DFT results

LaRu2B2 (lanthanum ruthenium boride) (space group Fddd), (111) surface, slab: large by RPBE => adsorption energy of H by RPBE -0.73 eV, adsorption energy of N by RPBE -0.92 eV, adsorption energy of H less that of N by RPBE 0.19 eV